We ran r2SCAN shifted to the HSE06 gap on monoclinic ordered K0.5Na0.5VO3 in C2/c, monoclinic and found that its refractive index at 8° from [001] at a wavelength of 589 nm is 1.83, its refractive index n along [010] at λ = 589 nm is 1.95 and its refractive index at 589 nm nearly parallel to a* is 1.96.
When orthorhombic UIBr2 in Cmcm, orthorhombic is calculated with r2SCAN+rVV10 shifted to the HSE06 gap, the refractive index na at 589 nm is 2.83, the refractive index n along [010] at λ = 589 nm is 2.24 and the refractive index along the c axis at 589 nm is 2.29.
We ran r2SCAN+U shifted to the HSE06 gap on tetragonal CuCdCr4O8 in I-4m2, tetragonal and found that its ordinary-ray index of refraction at a wavelength of 589 nm is 2.77 and its refractive index along the c axis at 589 nm is 2.33.
We ran r2SCAN+rVV10 shifted to the HSE06 gap on Tl3Sr2USe6 in C2/m and found that its refractive index at 589 nm in a direction 21° from the a axis is 3.05, its n (λ = 589 nm, E at 19° to b) is 3.09 and its refractive index at 28° from [001] at a wavelength of 589 nm is 3.29.
When monoclinic Cs3Nd2ScTe6 in C2/m, monoclinic is calculated with r2SCAN+rVV10 shifted to the HSE06 gap, the refractive index along c* at a wavelength of 589 nm is 2.70, the refractive index n along [010] at λ = 589 nm is 3.03 and the refractive index na at 589 nm is 3.04.
When Na3GaCr2O6 in C2/m is calculated with r2SCAN+U shifted to the HSE06 gap, the refractive index along c* at a wavelength of 589 nm is 1.82, the refractive index na at 589 nm is 1.96 and the refractive index n along [010] at λ = 589 nm is 1.96.
When Br3Cl in P-1 is calculated with r2SCAN+rVV10 shifted to the HSE06 gap, the n (λ = 589 nm, E at 50° to b) is 1.63, the refractive index at 47° from [001] at a wavelength of 589 nm is 2.62 and the refractive index at 45° from [001] at a wavelength of 589 nm is 2.75.
When orthorhombic FeTiF6 in Immm, orthorhombic is calculated with r2SCAN+U shifted to the HSE06 gap, the refractive index na at 589 nm is 1.79, the refractive index n along [010] at λ = 589 nm is 1.76 and the refractive index along the c axis at 589 nm is 1.98.
When rhombohedral barium carbodiimide is calculated with r2SCAN shifted to the HSE06 gap, the ordinary-ray index of refraction at a wavelength of 589 nm is 1.75 and the refractive index along the c axis at 589 nm is 2.09.
When tetragonal KAg3Cl4 in I-42m, tetragonal is calculated with r2SCAN+rVV10 shifted to the HSE06 gap, the ordinary-ray index of refraction at a wavelength of 589 nm is 2.03 and the refractive index along the c axis at 589 nm is 1.87.
When triclinic C18H18CoN4O6 in P-1, triclinic is calculated with r2SCAN+rVV10 shifted to the HSE06 gap, the refractive index at 589 nm nearly parallel to a* is 1.59, the refractive index at 20° from [001] at a wavelength of 589 nm is 1.80 and the n (λ = 589 nm, E at 10° to b) is 1.91.
We ran r2SCAN+rVV10 shifted to the HSE06 gap on triclinic C24H44N2O4 in P-1, triclinic and found that its refractive index at 32° from [001] at a wavelength of 589 nm is 1.53, its n (λ = 589 nm, E at 50° to b) is 1.62 and its refractive index at 589 nm in a direction 39° from the a axis is 1.66.
We ran r2SCAN+U shifted to the HSE06 gap on tetragonal Cs2UOBr5 in I4mm, tetragonal and found that its ordinary-ray index of refraction at a wavelength of 589 nm is 1.77 and its refractive index along the c axis at 589 nm is 1.78.
When tetragonal Ag2MgSnSe4 in I-4, tetragonal is calculated with r2SCAN+rVV10 shifted to the HSE06 gap, the ordinary-ray index of refraction at a wavelength of 589 nm is 2.99 and the refractive index along the c axis at 589 nm is 2.89.
We ran r2SCAN shifted to the HSE06 gap with spin–orbit coupling on monoclinic Ba2InBiO in P21/m, monoclinic and found that its refractive index along the c axis at 589 nm is 3.15, its refractive index at 589 nm normal to the bc plane is 3.18 and its refractive index n along [010] at λ = 589 nm is 3.96.
We ran r2SCAN shifted to the HSE06 gap on hexagonal SrReH9 in P63/mmc, hexagonal and found that its ordinary-ray index of refraction at a wavelength of 589 nm is 1.98 and its refractive index along the c axis at 589 nm is 2.04.
When orthorhombic Ac2NpO6 in Pnnm, orthorhombic is calculated with r2SCAN shifted to the HSE06 gap, the refractive index na at 589 nm is 1.94, the refractive index n along [010] at λ = 589 nm is 1.86 and the refractive index along the c axis at 589 nm is 1.89.
We ran r2SCAN+rVV10 shifted to the HSE06 gap on triclinic C16H12Br2F2S2 in P-1, triclinic and found that its refractive index at 589 nm in a direction 21° from the a axis is 1.70, its refractive index at 54° from [001] at a wavelength of 589 nm is 1.98 and its refractive index at 36° from [001] at a wavelength of 589 nm is 2.07.
When trigonal FrIn(SeO4)2 in P-3, trigonal is calculated with r2SCAN shifted to the HSE06 gap, the ordinary-ray index of refraction at a wavelength of 589 nm is 1.69 and the refractive index along the c axis at 589 nm is 1.70.
We ran r2SCAN+rVV10 shifted to the HSE06 gap on monoclinic Sr2Ca3As4 in P21/c, monoclinic and found that its refractive index at 49° from [001] at a wavelength of 589 nm is 3.09, its refractive index n along [010] at λ = 589 nm is 3.23 and its refractive index at 589 nm in a direction 26° from the a axis is 3.26.
When trigonal Tl4As2O7 in P-3m1, trigonal is calculated with r2SCAN shifted to the HSE06 gap, the ordinary-ray index of refraction at a wavelength of 589 nm is 2.21 and the refractive index along the c axis at 589 nm is 2.20.
When trigonal RbTlSe in P3m1, trigonal is calculated with r2SCAN+rVV10 shifted to the HSE06 gap, the ordinary-ray index of refraction at a wavelength of 589 nm is 2.84 and the refractive index along the c axis at 589 nm is 2.93.
We ran r2SCAN+U shifted to the HSE06 gap on orthorhombic NaMn2CrF8 in Cmmm, orthorhombic and found that its refractive index na at 589 nm is 1.55, its refractive index n along [010] at λ = 589 nm is 1.52 and its refractive index along the c axis at 589 nm is 1.54.
We ran r2SCAN shifted to the HSE06 gap with spin–orbit coupling on monoclinic Cd3Tl2Sb3 in C2/m, monoclinic and found that its refractive index n along [010] at λ = 589 nm is 4.54, its refractive index at 13° from [001] at a wavelength of 589 nm is 4.64 and its refractive index at 589 nm in a direction 36° from the a axis is 4.82.
We ran r2SCAN shifted to the HSE06 gap on rhombohedral BaPb(BO3)2 in R-3, rhombohedral and found that its ordinary-ray index of refraction at a wavelength of 589 nm is 1.93 and its refractive index along the c axis at 589 nm is 1.80.
When orthorhombic Ba4MnRuO8 in Cmmm, orthorhombic is calculated with r2SCAN+U shifted to the HSE06 gap, the refractive index na at 589 nm is 2.44, the refractive index n along [010] at λ = 589 nm is 2.41 and the refractive index along the c axis at 589 nm is 2.44.
When Sr2InNbO6 in C2/m is calculated with r2SCAN shifted to the HSE06 gap, the refractive index n along [010] at λ = 589 nm is 2.06, the refractive index at 589 nm in a direction 20° from the a axis is 2.07 and the refractive index at 15° from [001] at a wavelength of 589 nm is 2.08.
When NiSnSbO6 in C2/c is calculated with r2SCAN+U shifted to the HSE06 gap, the refractive index at 25° from [001] at a wavelength of 589 nm is 4.21, the refractive index n along [010] at λ = 589 nm is 1.87 and the refractive index at 589 nm in a direction 21° from the a axis is 2.08.
When Er3B5O12 in Pmna is calculated with r2SCAN shifted to the HSE06 gap, the refractive index na at 589 nm is 1.82, the refractive index n along [010] at λ = 589 nm is 1.82 and the refractive index along the c axis at 589 nm is 1.78.
When Rb2UF8 in Imm2 is calculated with r2SCAN shifted to the HSE06 gap, the refractive index na at 589 nm is 1.63, the refractive index n along [010] at λ = 589 nm is 1.66 and the refractive index along the c axis at 589 nm is 1.61.
When Rb4OSe in Fddd is calculated with r2SCAN+rVV10 shifted to the HSE06 gap, the refractive index na at 589 nm is 1.91, the refractive index n along [010] at λ = 589 nm is 1.88 and the refractive index along the c axis at 589 nm is 1.90.
We ran r2SCAN shifted to the HSE06 gap on Bi3O4F in R-3m and found that its ordinary-ray index of refraction at a wavelength of 589 nm is 2.44 and its refractive index along the c axis at 589 nm is 2.38.